Simulation summary

r2SCAN meta-GGA predicts that the Ge_Al-Hᵢ complex in α-Al₂O₃ (R3̄c) (most favourable atomic arrangement for each defect charge) (remark: not checked against measurements) has a transition level above valence band (-1/-2) of 5.29 eV, a pressure coefficient of the transition level's height above the valence band (-1/-2) of 39 meV/GPa and a pressure coefficient of the transition level's depth below the conduction band (-1/-2) of 11 meV/GPa.

HSE06 hybrid DFT gives an adatom of Se on the Se face on free-standing monolayer MoSSe (Janus 2H) (remark: such values missed their lab check) a transition level above valence band (0/-1) of 2.32 eV, a transition level below conduction band (0/-1) of -0.21 eV and a transition level relative to the vacuum level (0/-1) of -3.75 eV.

dielectric-dependent range-separated hybrid r2SCAN predicts that Zr on W's site beside O on Se's site in free-standing monolayer 2H-WSe2 (remark: such values missed their lab check) has a transition level above valence band (0/-1) of 0.97 eV, a transition level below conduction band (0/-1) of 1.61 eV, a transition level relative to the vacuum level (0/-1) of -4.80 eV, a transition level above valence band (-1/-2) of 1.95 eV, a transition level below conduction band (-1/-2) of 0.63 eV and a transition level relative to the vacuum level (-1/-2) of -3.82 eV.

r2SCAN+rVV10 gives P_Se point defect in suspended monolayer 1T-ZrSe₂ (remark: such values missed their lab check) a transition level above valence band (+1/-1) of 0.00 eV, a transition level below conduction band (+1/-1) of 0.84 eV and a transition level relative to the vacuum level (+1/-1) of -5.99 eV.

HSE06 hybrid DFT predicts that the B_Si defect in orthorhombic Si₂CN₄ (Aea2) (remark: the host's gap may be too narrow; not checked against measurements) has a transition level above valence band (0/-1) of 1.28 eV and a transition level below conduction band (0/-1) of 4.53 eV.

r2SCAN+rVV10 + SOC gives free-standing GaS monolayer with Al at the Ga site (remark: such values missed their lab check) a transition level above valence band (+2/+1) of -1.11 eV, a transition level below conduction band (+2/+1) of 3.91 eV, a transition level relative to the vacuum level (+2/+1) of -7.60 eV, a transition level above valence band (+1/0) of -0.35 eV, a transition level below conduction band (+1/0) of 3.15 eV and a transition level relative to the vacuum level (+1/0) of -6.84 eV.

DD-r2SCAN gives the V_O defect in hafnon (HfSiO₄) (most favourable atomic arrangement for each defect charge) (remark: the spin is unsure; not checked against measurements) a transition level above valence band (0/-2) of 7.20 eV, a pressure coefficient of the transition level's height above the valence band (0/-2) of 14 meV/GPa and a pressure coefficient of the transition level's depth below the conduction band (0/-2) of 10 meV/GPa.

r2SCAN with HSE06 band edges gives the S_O defect in monoclinic HfO₂ (4e site, 3 Hf + 1 O neighbors, mean distance 2.19 Å) (remark: an unsure finite-size correction; the host's gap may be too narrow) a transition level above valence band (+6/+4) of 0.83 eV, a transition level below conduction band (+6/+4) of 4.86 eV, a transition level above valence band (+4/+2) of 1.39 eV and a transition level below conduction band (+4/+2) of 4.29 eV.